First-principles data

According to LAK on r2SCAN geometries, an O atom (bonded to 2 Ga and 1 Zn; 3.41 Å from the defect) at an O vacancy (charge 0; the missing O was bonded to 2 Ga and 1 Zn; nearest metals Ga at 1.6 Å, Ga at 1.6 Å, Zn at 2.3 Å, Ga at 2.9 Å and Ga at 3.2 Å) in amorphous Ga-Zn-O with Ga:Zn = 5:1 (remark: such values missed their lab check; a learned potential made the glass) has a quadrupole coupling C_Q of ¹⁷O of 5.56 MHz.
According to HSE06 on r2SCAN geometries, an O atom (bonded to 2 Ga and 1 Zn; 3.49 Å from the defect) at interstitial H (charge -1; as a hydroxyl; nearest metals Ga at 2.5 Å, Zn at 2.5 Å, Zn at 2.5 Å, Ga at 3.0 Å and Ga at 3.0 Å) in amorphous Ga-Zn-O with Ga:Zn = 2:1 (remark: such values missed their lab check; a learned potential made the glass; metals trap two of the electrons; includes a lasting rearrangement of the glass) has a quadrupole coupling C_Q of ¹⁷O of 3.47 MHz.